Computed values

When technetium substituting for hafnium in monoclinic hafnium(IV) oxide [P21/c] (charge +1, spin 1, about C1 symmetry, nucleus: O with 1 Tc at 1.93 Å and 2 Hf at 2.14 to 2.20 Å, 1.93 Å from the atom with the most spin) is calculated with DD-PBE0 on HSE06 geometries, the isotropic ¹⁷O hyperfine coupling a is -4.60 MHz, the axial ¹⁷O hyperfine coupling b (A∥ = a + 2b) is -5.38 MHz, the quadrupole coupling eQVzz/h of ¹⁷O is -4.27 MHz and the net spin on the atom (in its Voronoi cell) is 0.083 electrons.